Calculated properties

With GGA-PBEsol, we obtain for monoclinic Pt2GeSi [P21] a closest atom–atom distance of 2.396 Å. Experimentally, OsO2 (P42/mnm) has a formation enthalpy of -294.55 kJ/mol (298 K). Calculations on rutile-type osmium dioxide with GGA-PBEsol yield an enthalpy of formation of -0.97 eV per atom. Calculations on a neutral missing S atom (v_S) (site 2 of 3) in orthorhombic Mo2S3Se [Pmn21] (24-atom cell) with PBE+D3(BJ) yield a mean radial shift ⟨Δr⟩ of the defect's first neighbours (negative if inward) of -0.028 Å and a maximum host-atom displacement of 0.046 Å. With r²SCAN, we obtain for substitutional Cl on the F site (Cl_F) in tetragonal CaCrF4 [I4/mcm] (1 in 16) an a-axis length of 5.530 Å, a c-axis length of 10.73 Å, a mean dopant–nearest-neighbour distance of 2.280 Å and a relative change in mean atomic volume of 4.961 %. With MACE-MPA-0 (machine-learned potential), we obtain for substitutional P on the Ge site (P_Ge) in trigonal Ge2As2Te5 [P-3m1] (1 in 8) (remark: doubtful: it includes the strain energy of another functional's geometry) an energy of substitution of 0.94 eV. With GGA-PBEsol, we obtain for trigonal RhCo2 [P-3m1] an a-axis length of 2.569 Å, a c-axis length of 12.22 Å, a density ρ of 10.50 g/cm^3, a mean NN distance of 2.464 Å and a closest atom–atom distance of 2.417 Å. Calculations on substitutional Cl on the S site (Cl_S) in hexagonal MoVS2Te2 [P-6m2] (25% Cl) with PBE+D3(BJ) yield an a-axis length of 3.280 Å, a c-axis length of 13.09 Å, a mean dopant-site bond length (CN = 3) of 2.586 Å and a relative change in mean atomic volume of 1.769 %. With r2SCAN+rVV10, we obtain for a freestanding sheet of tetragonal gold(I) iodide (AuI) [P42/ncm] (3 layers) a calculated band gap Eg of 1.63 eV.